Q: What does r²SCAN ΔSCF on r²SCAN+rVV10 geometries give for a Ni atom (in C3NiO3; bonded to 3 C, and to Si and 2 Ni of the surface) of reacted Ni(CO)4 (split into C3NiO3 (on Ni and Si) and CO (on Ni)) on bare Pnma-NiSi(010) (shortest cell edge along b) (coverage 0.89 × 10¹⁴ cm⁻²) (remark: its lab check passed, but had no case like this; the thin slab distorts; the surface is metastable, as it has a lower form; its calibration, in a metal, may not carry over; other products may be lower; less sure for a transition metal in a compound)?
A: The core-level Ni 2p3/2 binding energy (from the Fermi level, calibrated to one measured line) is 854.19 eV.

Q: What does RPBE ΔSCF on r²SCAN+rVV10 geometries give for a surface Ni atom (bonded to 6 Al and 4 Ni, and to Cl of the adsorbate; 0.2 Å below the adsorbate-free surface's top heavy atom; one of 2 alike) beside reacted SiMeCl3 (split into CH3Cl2Si (on Ni) and Cl (on Al and Ni)) on clean NiAl(110) (coverage 1.08 × 10¹⁴ cm⁻²) (remark: its lab check passed, but had no case like this; other products may be lower)?
A: The core-level Ni 2p3/2 binding energy (from the Fermi level, calibrated to one measured line) is 852.45 eV and the core-level Ni 2p3/2 binding-energy shift (relative to the substrate's own line) is -0.42 eV.